transition-state theory with Eckart tunneling on ωB97M-V//ωB97X-D3(BJ) gives the metathesis reaction PtCl₂(CO)₂ + SiF₄ → PtClF(CO)₂ + SiClF₃ in the gas phase (remark: not checked against measurements) a log10(k_∞/cm³ molecule⁻¹ s⁻¹) at 100 °C of -32.8, a log10(k_∞/cm³ molecule⁻¹ s⁻¹) at 200 °C of -29.0, a log10(k_∞/cm³ molecule⁻¹ s⁻¹) at 300 °C of -26.5 and a log10(k_∞/cm³ molecule⁻¹ s⁻¹) at 400 °C of -24.7. B3LYP-D4/C-PCM with 12 explicit outer waters predicts that aqueous [Sc(HSO4)(H2O)6]²⁺ (capped octahedral, singlet, ligand bound by 1 sulfuryl O, protonated at sulfuryl O; ligand, in any protonation state: sulfate) has a ⟨d(Sc–O_sulfuryl)⟩ of 2.133 Å, an average scandium–water bond length of 2.201 Å, a no. of H-bonds donated to outer H₂O of 11 and a number of hydrogen bonds donated to the solute by outer-shell water molecules of 3. r2SCAN on HSE06 geometries predicts that Sc on Hf's site next to Zr on Hf's site in monoclinic HfO2 (space group P21/c) (charge +1, spin 1, about C1 symmetry, nucleus: O with 3 Hf at 2.04 to 2.20 Å, 4.03 Å from the atom with the most spin) has an oxygen-17 quadrupole coupling constant (QCC) of -2.28 MHz and a local spin population from Voronoi analysis of 0.121 electrons. r2SCAN meta-GGA predicts that R3m-structured InGaZnO₄ with 4.9×10²⁰ Nb atoms per cubic centimeter in place of 4% of its Ga atoms (Ga and Zn each in their own layers, supercell of neutral dopants, lattice constants from undoped r2SCAN, m dopant site) (remark: not checked against measurements) has a relative c-axis expansion expected on cell optimization of 0.159 %, a relative linear expansion perpendicular to c expected on cell optimization of 0.335 %, a solute lattice expansion coefficient (linear strain per solute number density) of 5.64 Å³ and a computed change in E_g due only to the lattice strain from the dopants of -0.029 eV. r2SCAN meta-GGA predicts that a Zn atom (bonded to 4 O; 2.68 Å from the defect) at an O vacancy (charge 0; the missing O was bonded to 2 Ga and 1 Zn; nearest metals Ga at 1.6 Å, Ga at 1.7 Å, Zn at 2.7 Å, Ga at 3.4 Å and Zn at 3.5 Å) in amorphous In-Ga-Zn oxide (In:Ga:Zn = 2:3:1) (remark: not checked against measurements; a learned potential made the glass; with the core hole its sign may differ) has an initial-state Zn 1s core-level binding energy shift relative to the Zn average in the defect-free film of 0.37 eV and an initial-state Zn 1s core-level shift (CLS) from the same atom's binding energy in the pristine structure of 0.29 eV. HSE06 hybrid DFT gives interstitial H near the interface of SiO2 on Si(001) under 1.5% biaxial tension (1.2 Å into the amorphous SiO2 from interface 1, bonded to 1 Si at charge +1, bonded to 1 H at charge -1) (remark: one site in one model; one charge is only metastable; includes a wider rearrangement of the stack; its rebonding leaves an atom further out short of a bond; the H stays a proton, with its electrons on the stack's own atoms; this method missed its lab check; includes rebonding) a vertical transition level relative to the Si valence band maximum, q = 0 → +1 of 0.20 eV, an ionic relaxation energy in charge state +1 after a vertical transition from charge state 0 of 1.05 eV and a configuration-coordinate difference ΔQ between the +1 and 0 charge states of 11.2 amu^½ Å. r2SCAN meta-GGA predicts that interfacial Ni at coincident Ru(0001)/TaN(0001) (WC type, N-terminated) (Γ = 1/1.01 atoms/nm², 16:13 interface supercell, twisted by 13.9°, TaN lattice strained 2.2% and 2.2%) (remark: not checked against measurements; an idealized interface, with no sites tried inside the TaN) has a segregation energy at the preferred site with respect to the substitutional position in bulk Ru (negative = exothermic) of -0.58 eV. r2SCAN with HSE06 band edges gives strontium at the aluminum position (SrAl) in ordered AlSb₀.₁₂₅As₀.₈₇₅ (space group F4̄3m) (ordered alloy, 16e site, 4 As neighbours at a mean 2.48 Å, pure elements as reservoirs) (remark: not converged with the cell's size; not checked against measurements) a formation energy for E_F in the middle of the band gap of 0.76 eV and a favored charge state for the Fermi level at the gap center of -1 e. r2SCAN on r2SCAN+rVV10 geometries predicts that an unsupported 5-cation-layer Hf₀.₅Zr₀.₅O₂ (211) slab cleaved from the antipolar Pbca phase (bare slab biaxially strained by +1.5%, Hf and Zr on alternating cation planes, indices based on a 10.0 × 5.2 × 5.1 Å unit cell) (remark: not checked against measurements; it may have no barrier to the lower form; only metastable) has a surface energy (mean of both faces, relative to the equally strained crystal) of 1.37 J/m^2, an energy difference ΔE relative to the undeformed monoclinic (P21/c) bulk crystal of 452.6 meV per cation and a size of the vacuum-level shift from one face to the other of 0.05 eV. harmonic transition-state theory on rev-vdW-DF2 gives the SiH₂Cl₂* → SiH₂Cl* + Cl* step on IrSi(011) with Si termination, axes b < a < c, and 5.1 F per nm² preadsorbed (1.57 nm² surface supercell) (remark: this method missed its lab check on clean surfaces' barriers; it may split as it lands; only an estimate, as no saddle converged) a log10 k_fwd (s⁻¹) at 200 °C of 4.7, a log10 k_fwd (s⁻¹) at 300 °C of 6.1 and a log10 k_fwd (s⁻¹) at 400 °C of 7.0. PBEsol on HSE06 geometries predicts that Mn on Hf's site in HfSiO4 (space group I41/amd) (charge -2, spin 5/2, about D2d symmetry, nucleus: Mn with 8 O at 2.17 to 2.42 Å, part of the defect and with the most spin) has a local spin population from Voronoi analysis of 4.587 electrons. PBEsol on HSE06 geometries gives an N vacancy (charge +1; 1.9 Å into the amorphous Si4O5N2 from the interface; nearest its centre are O at 0.2 Å, Si at 1.7 Å and Si at 1.8 Å) in a stack of Si₄O₅N₂ on (001)-oriented Si (remark: atoms' shifts narrowly missed their lab check; one small model of the interface; atoms move off their sites) an initial-state N 1s binding energy shift due to the defect, for a single atom 2.7 Å from the defect centre of 0.92 eV, an initial-state O 1s binding energy shift due to the defect, for a single atom 2.7 Å from the defect centre of 0.84 eV, a defect-induced N 1s XPS binding energy shift in the initial-state approximation for the one atom of the lower-valued of 2 types located 2.8 Å from the center of the defect of 0.62 eV, a defect-induced N 1s core-level binding energy shift (initial-state approximation, single atom at 2.8 Å from the defect centre, higher-valued of 2 groups there) of 0.70 eV, an initial-state Si 2p binding energy shift due to the defect, for a single atom 3.0 Å from the defect centre of 0.67 eV and an initial-state O 1s binding energy shift due to the defect, for a single atom 3.0 Å from the defect centre of 0.48 eV. CCSD(T)//ωB97X-D3(BJ) predicts that the gas-phase dissociative electron attachment e⁻ + SiMe2(NHtBu) → SiMe2⁻ + NHtBu (remark: not checked against measurements) has a thermodynamic threshold (T = 0 K) of 2.72 eV. r2SCAN meta-GGA gives a boron–vacancy defect pair (BGe–VSi) in zinc-blende Si₀.₅Ge₀.₅ (an ordered alloy, charge +1, C3v symmetry, local vibrational mode: the 4th highest of 4, 2-fold degenerate, in a phonon gap) (remark: its lab check passed, but had no case like this) a ¹¹B→¹⁰B isotope shift of the harmonic frequency for the defect's B atom of 1.4 1/cm. r2SCAN meta-GGA gives a Ga atom (bonded to 4 O; 3.63 Å from the defect) at interstitial H (charge -1; as a hydroxyl; nearest metals Zn at 2.4 Å, Ga at 2.4 Å, Zn at 2.5 Å, Zn at 2.6 Å and Ga at 2.6 Å) in amorphous mixed oxide of indium, gallium and zinc in the atomic proportions 1:3:6 (remark: such values missed their lab check; a learned potential made the glass; metals trap two of the electrons, and in HSE06 such forms are almost never as stable as charge +1; includes a lasting rearrangement of the glass) a nuclear quadrupole coupling constant C_Q of ⁷¹Ga of 12.1 MHz and a quadrupolar asymmetry parameter η_Q of 0.86. r2SCAN+rVV10 predicts that flat-constrained layered hexagonal Al₀.₇₅Sc₀.₂₅N with 4.17% As substitution on the anion sublattice (zero pressure, one Al₃₆Sc₁₂N₄₆As₂ SQS) has an average Bader charge per Al atom of 2.50 e, an average Bader charge per Sc atom of 1.86 e, an average Bader charge per N atom of -2.36 e and an average Bader charge per As atom of -2.08 e. B3LYP-D4/C-PCM predicts that the first TS on the Si–N cleavage pathway for water attack on the SiCN model cluster Si(OH)₃-N(CH₃)SiH₃ in aqueous solution (3 further explicit waters, in pure water, associative path; at this point: Si-O forms) has a d(Si–N) for the bond to the leaving group of 1.944 Å, an imaginary frequency magnitude of 114 1/cm, a d(Si–O) of the forming bond of 2.225 Å and an angle between the incoming and leaving groups at the reaction center of 173 deg. r2SCAN on HSE06 geometries gives an antimony–vacancy defect pair (SbGe–VGe) in diamond-cubic Ge (space group Fd3̄m) (at the measured lattice, charge 0, spin 1/2, about Cs symmetry, nucleus: Ge with 3 Ge at 2.47 to 2.57 Å, 3.64 Å from the atom with the most spin, mean of 2 alike) a local spin population from Voronoi analysis of 0.011 electrons. r2SCAN+rVV10//rev-vdW-DF2 predicts that Mo(N(CH₃)₂)4* → Mo(N(CH₃)₂)3* + N(CH₃)₂* on C-precovered Mo(321) (7.2 C nm⁻²) (1.67 nm² surface supercell) (remark: this method puts whole depositions too far uphill; the surface itself rearranges; an adsorbed state may be short-lived) has a reaction energy with each species adsorbed separately of -2.78 eV. r2SCAN-D4/SMD//B3LYP-D4 with 12 explicit outer waters gives the electrode reaction [WO₂F₂(OH)₂]²⁻ + H⁺ + e⁻ = [WOF₂(OH)₃]²⁻ (aq) (remark: the method's mean absolute error on like measurements is 0.30 V; a structure keeps a stray imaginary mode) a standard redox potential (vs. SHE) of -0.75 V. r2SCAN meta-GGA gives a Zn atom (bonded to 4 O; 3.68 Å from the defect) (the higher in coupling of 2 such) at interstitial H (charge +1; as a hydroxyl; nearest metals Zn at 2.4 Å, Zn at 2.5 Å, Zn at 2.5 Å, Zn at 2.7 Å and In at 3.2 Å) in amorphous mixed oxide of indium, gallium and zinc in the atomic proportions 1:1:4 (remark: such values missed their lab check; a learned potential made the glass) a ⁶⁷Zn quadrupole coupling C_Q (eQV_zz/h) of 14.6 MHz and a quadrupolar asymmetry parameter η_Q of 0.79. PBEsol on r2SCAN geometries gives tantalum diffusing by the vacancy mechanism in VN (space group P6̄m2) (substitutional on the V site, paired with a V vacancy, chemical potentials limited by the elemental phases or spontaneous vacancy formation, competing compounds neglected) (remark: the same calculation in r2SCAN missed its lab check; diffusion in real samples may be far faster) a diffusion activation energy at the equilibrium vacancy concentration under V-rich conditions of 7.40 eV and a diffusion activation energy at the equilibrium vacancy concentration under N-rich conditions of 4.64 eV. r2SCAN+rVV10//rev-vdW-DF2 predicts that Al(CH₃)₂Cl adsorbed on (110)-oriented, Al/Ni-terminated NiAl after prior adsorption of 7.5 CH₃ per nm² (0.94 nm² surface supercell) (remark: the same calculation in rev-vdW-DF2 missed its lab check on clean surfaces; an adsorbed state may be short-lived; the layer has a lower arrangement that the search missed; it binds differently on the clean surface) has an adsorption energy penalty vs. the clean surface (positive = weaker binding) of 0.68 eV. r2SCAN with semicore states predicts that a Zn atom (bonded to 4 O at 1.88 to 2.03 Å) in amorphous mixed oxide of indium, gallium and zinc in the atomic proportions 3:2:1 (quenched structure 5, no defects) (remark: such values missed their lab check; a learned potential made the glass) has a ⁶⁷Zn quadrupole coupling C_Q (eQV_zz/h) of -23.0 MHz. DFT-LDA predicts that wurtzite ZnO with Mn on 4.17% of the cation sites (stress-free, one quasi-random Zn46Mn2O48 cell) (remark: not checked against measurements) has an a of 3.191 Å and a c-axis lattice constant of 5.162 Å. ωB97M-V/SMD//B3LYP-D4 gives Si-Cl scission by OH⁻ (aq., Si(SiH₃)₃-Cl cluster for post-halogen-etch Si) (no extra explicit H2O, [etchant] = 1 M, direct route, no adduct) (remark: this method missed its lab check; with so few waters the separated reactants lie too high, so the etchant seems too reactive) a ΔG of the reactant complex vs. separated reactants (25 °C) of 18.1 kJ mol⁻¹ and a relative Gibbs energy of the post-reaction complex (25 °C, separated reactants as zero) of -123.9 kJ mol⁻¹. r2SCAN+rVV10 predicts that the etch step (*N)2(*NH)SiF + HF(g) + iPrOH(g) → (*N)2SiF2···*NH2 + CH3(CH(CH3)(OH))(g) (HF adding across the Si-N back bond (to *NH), with iPrOH as the proton's relay) on β-Si3N4(0001) with 6.0 NH2 and 6.0 NH per nm² (1.50 nm² cell) (remark: not checked against measurements) has a co-adsorption energy of both molecules before reaction (negative if bound) of -1.44 eV, a reaction energy from the separated reactants to the separated products of 0.07 eV, a reaction energy from the separated reactants to the adsorbed products, before desorption of -0.66 eV and an energy to desorb the gaseous product of 0.73 eV. DFT (PBEsol) gives substitutional Cu on the Ni site at the NiAl(110)/Ru(0001) coincidence interface (1 solute per 0.93 nm², 8:15 surface unit cell match, twist angle 30°, Ru strain -0.2% and -2.2%) (remark: the same calculation in r2SCAN missed its lab check; an idealized interface, with no sites tried inside the Ru; the conductor would break within itself first) a solute-induced change in the work of separation per solute atom in the Rice-Wang model, solute on the Ru side after fracture (negative = embrittling) of 1.24 eV. ωB97M-V/SMD//B3LYP-D4 gives HCl etching of the Sn-O bond of the Sn(OH)₃-OGa(OH)₂(H₂O) cluster (model of an In, Ga, Zn or Sn oxide, e.g. IGZO or ITO) in water (3 extra explicit H2O, [preassociated etchant] = 1 M, via initial coordination of the entering group to the metal) (remark: this method missed its lab check; the metal has fewer neighbors than in many solids, so may react far more easily than its film; the metal may hold too few waters; ωB97M-V's barriers on metals are below measured ones; forms with a further bridge, which can be much lower, were left out) a ΔE‡_elec(gas) contribution to ΔG‡ (25 °C) of 40.2 kJ mol⁻¹, a continuum solvation contribution to the Gibbs energy of activation at 25 °C of 10.8 kJ mol⁻¹, a ZPE part of the Gibbs barrier (25 °C) of 0.3 kJ mol⁻¹, a thermal enthalpy component of the free energy barrier at 25 °C of -2.4 kJ mol⁻¹ and an entropic contribution (−TΔS‡) to the Gibbs free energy of activation at 25 °C of 4.3 kJ mol⁻¹. HSE06 hybrid DFT gives V_O–F complex near the a-ZrO₂/a-Al₂O₃ interface (z = 0.1 Å into amorphous Al₂O₃, with z = 0 at interface 1) (remark: one site in one model; the glass itself may hold the carrier; this method missed its lab check) a thermodynamic transition level ε(+2/+1) relative to the valence band maximum of amorphous ZrO₂ of 0.56 eV and a thermodynamic transition level ε(+1/0) relative to the valence band maximum of amorphous ZrO₂ of 4.62 eV. r2SCAN with semicore states gives a Zn atom (bonded to 4 O at 1.92 to 2.01 Å) in amorphous In-Zn oxide (In:Zn = 1:3) (defect-free, quenched sample 7) (remark: such values missed their lab check; a learned potential made the glass) a ⁶⁷Zn quadrupole coupling C_Q (eQV_zz/h) of 14.8 MHz. ωB97X-D3(BJ) gives the transition state of the gas-phase oxidative addition IrCp + NH3 → IrH(NH2)Cp (singlet path) an imaginary frequency magnitude of 1262 1/cm and a Hirshfeld charge of the first reactant fragment of -0.07 e.